Simulation summary

- CdSe, (10-10) film, thickness of about 11 Å, with substitution of the outermost Se by Te: HSE06 calculated band gap 1.58 eV
- SnGe2SeTe2 in Cm, (010) surface, 8.3 Å film: PBEsol calculated band gap 0.60 eV